Simulation summary

compound	space group	functional	remark	compression modulus [GPa]	measured
AuPtLaMg	#160	PET-MAD-S 1.6 (machine-learned potential)	-	75	-
SnPt5	#12	DFT-HSE06	-	238	-
Sc2ZnGeN4	#6	DFT-PBEsol	-	144	-
wurtzite BeO	P63mc	PET-OMAD-S (machine-learned potential)	-	209	bulk modulus = 220.1 GPa (298 K, isothermal)
Sc4N3	#221	PET-MAD-S 1.6 (machine-learned potential)	-	170	-
Zn2CdMg3Se6	#1	DFT-PBEsol	-	53	-
Cu2AlNi	#119	MACE-MPA-0 (machine-learned potential)	-	146	-
ordered In0.5Ga0.5Se	#160	PET-OMAD-S (machine-learned potential)	-	46	-
Ag2Pt5Pd	#71	EAM (force field)	-	248	-
Pb2SnTa3Se6	#189	DFT-PBEsol	-	65	-
ZnPdAu2	#123	DFT-PBEsol	-	168	-
CrK2H5	#123	HISS	not the ground state	22	-
Be2LiNaSb2	#164	DFT-PBEsol	-	39	-
GaSnRbF6	#1	DFT-r2SCAN	doubtful	22	-
ordered PdGe0.5Si0.5	#26	MACE-MPA-0 (machine-learned potential)	-	123	-
Al3Nb3Si2C4	#164	PET-OMat-S (machine-learned potential)	-	170	-
Tl2MgBaCl6	#148	DFT-HSE06	-	21	-
Sr2SF2	#139	SevenNet-l3i5+D3(BJ) (machine-learned potential)	-	58	-
ZrCuSn	P63mc	PET-OMat-S (machine-learned potential)	-	102	-
PdInSb	P4/nmm	DFT-PBEsol	-	93	-
GePb4C4Sn	#82	PET-OMAD-S (machine-learned potential)	-	82	-
HgIrCu2	#123	DFT-PBEsol	-	190	-
KTlI2	R3m	DFT-PBEsol	-	15	-
Cd2Hg2Ba3As4	#164	DFT-HSE06	-	42	-